Calculated properties

formula	functional	remark	thermochemical threshold energy at 0 K [eV]
gas-phase DEA channel BBr2(SH) + e⁻ → BBr2 + SH⁻	CCSD(T)//ωB97X-D3(BJ)	not checked against measurements	2.17